{"formula": "ZnTiN2", "sg": "P3m1", "case": "compare: structure", "xc": "LDA", "DFT-LDA atomic volume [Å³/atom]": 10.14, "E_form calculated within the LDA [eV per atom]": -1.107}
{"formula": "Hf3Co4NiB2", "sg": "P4/mbm", "case": "compare: elements", "xc": "LDA", "DFT-LDA atomic volume [Å³/atom]": 11.56, "E_form calculated within the LDA [eV per atom]": -0.609, "largest atomic magnetic moment in the local density approximation [Bohr magnetons]": 0.00}